First-principles data

a C vacancy with added 3 H near the interface of SiO2 on the polar faces of 4H-SiC (3.8 Å deep in 4H-SiC, interface 1, Si-face (0001) 4H-SiC/SiO2) was studied in HISS (remark: one site in one model; shallow levels aren't counted), where its stable charge with the Fermi level at the VBM of 4H-SiC equals 3 e and its stable charge with the Fermi level at the CBM of 4H-SiC equals -1 e.